Cu2 Hf3 Pt1 Zn3 [P$\bar{6}$2m, hexagonal], (10$\bar{1}$0) surface plane, 5.9 Å slab
functional: r2SCAN+SOC
density of states within about 0.2 eV of the Fermi level: 1.016 states/eV per atom

Pd3In [Pm-3m], (311) surface, 4.8 Å film
functional: vdW-DF-C09
density of states within about 0.2 eV of the Fermi level: 0.619 states/eV per atom

TaPd2 [Immm]
functional: DFT (r2SCAN)
density of states within about 0.2 eV of the Fermi level: 0.557 states/eV per atom
mean Fermi velocity: 5.361 10⁵ m/s

Au1 Hf2 Pt1 [P2$_1$/m, monoclinic], (001) surface plane, 12.6 Å slab
functional: DFT (LDA)
density of states within about 0.2 eV of the Fermi level: 0.718 states/eV per atom

half-Heusler MgPdSb
functional: DFT (r2SCAN)
density of states within about 0.2 eV of the Fermi level: 0.397 states/eV per atom
mean Fermi velocity: 8.455 10⁵ m/s

ordered Ta$_{0.5}$Nb$_{0.5}$W$_3$ [Imm2, orthorhombic], (100) surface plane, 7.9 Å slab
functional: DFT (PBEsol)
density of states within about 0.2 eV of the Fermi level: 0.944 states/eV per atom

Ir1 Y5 Zn4 [P4/mmm, tetragonal], (110) surface plane, 4.9 Å slab
functional: DFT (r2SCAN)
density of states within about 0.2 eV of the Fermi level: 0.994 states/eV per atom

Al1 C2 Sn1 Ti4 [P$\bar{6}$m2, hexagonal], (11$\bar{2}$0) surface plane, 7.7 Å slab
functional: DFT (r2SCAN)
density of states within about 0.2 eV of the Fermi level: 0.621 states/eV per atom

Ir1 Ni5 Zn4 [P4/mmm, tetragonal]
functional: TM
density of states within about 0.2 eV of the Fermi level: 0.625 states/eV per atom

Mn3Ni [P63/mmc], (10-10) surface, 12.8 Å film
functional: DFT (LDA)
density of states within about 0.2 eV of the Fermi level: 0.819 states/eV per atom

Au4 Ti1 [I4/m, tetragonal], (100) surface plane, 6.5 Å slab
functional: r2SCAN+SOC
density of states within about 0.2 eV of the Fermi level: 0.691 states/eV per atom

Hf2 Rh3 Y1 [P4/mmm, tetragonal], (101) surface plane, 9.2 Å slab
functional: DFT (r2SCAN)
density of states within about 0.2 eV of the Fermi level: 0.700 states/eV per atom